Computed values

At the HISS+SOC level, TiPtGe (P21/m) shows a calculated bandgap energy of 0.00 eV.

At the PBEsol level, Ca1 Lu3 Se4 (Cmmm, No. 65) shows a volumetric mass density of 8.288 g/cm³, an avg. NN distance r_NN of 2.789 Å, a cell length a of 7.965 Å, a lattice constant b of 11.21 Å, a unit cell dimension c of 3.953 Å and a Lu-site bond length averaged over the 6 nearest neighbours of 2.795 Å.

At the SCAN level, NaAlSiSe4 (I-4) shows a calculated bandgap energy of 3.22 eV.

At the rev-vdW-DF2 level, Hf1 Ni3 P4 Pd1 Ti2 (Pm, No. 6) (2 GPa) shows a calculated bandgap energy of 0.00 eV.

According to HSE06, Ca1 Hg2 Mg1 S7 Zn3 (Cm, No. 8) (2 GPa) has a longest S–neighbour distance in the first coordination sphere of 2.673 Å and a volume strain ε_V of -3.073 %.

According to r²SCAN, Se8 Sn2 Ti1 W1 (C2/m, No. 12) (in the WTiSn2S8 lattice) has a near-Fermi-level density of states (DOS, window half-width ≈ 0.4 eV) of 0.423 states/eV per atom.

At the HSE06 level, B2 Ge1 Mg1 O6 (R-3, No. 148) shows a cell volume per atom of 8.7 A^3/atom.

At the MACE-MPA-0 (machine-learned potential) level, Ir1 O8 P1 Tl2 (Cmmm, No. 65) shows a ΔE_f of -1.05 eV per atom.

At the B3PW91 level, TlLaIn2Cl6 (R3) shows a calculated bandgap energy of 4.96 eV.

According to r2SCAN+D4, crystalline borazine (BNH2) has an average electron effective mass of 1.83 m0.

According to N12, Ge4 Mo1 Ta1 V4 Zr2 (I4mm, No. 107) (in the Zr2Ti4TaMoGe4 lattice) has a near-Fermi-level density of states (DOS, window half-width ≈ 0.4 eV) of 0.614 states/eV per atom.

At the r2SCAN+rVV10 level, NiNb2Se6 (C2/m) shows a near-Fermi-level density of states (DOS, window half-width ≈ 0.2 eV) of 0.196 states/eV per atom.

According to HSE06, Al1 Ba1 O6 Ti2 (Cm, No. 8) has a highest spin moment of any atom of 0.880 Bohr magnetons.

According to PET-OMat-S (machine-learned potential), Ta4 Zr1 (I4/m, No. 87) has a cell volume per atom of 19.2 A^3/atom.

According to optPBE-vdW, Nb5 S1 Se3 (Cm, No. 8) has a near-Fermi-level density of states (DOS, window half-width ≈ 0.2 eV) of 0.574 states/eV per atom.

According to r²SCAN, Co2 Fe3 Mn1 Ni2 (Amm2, No. 38) (15 GPa) has a near-Fermi-level density of states (DOS, window half-width ≈ 0.2 eV) of 0.838 states/eV per atom, an electron spin polarization in an energy window around E_F of -51.70 % and a highest spin moment of any atom of 3.041 Bohr magnetons.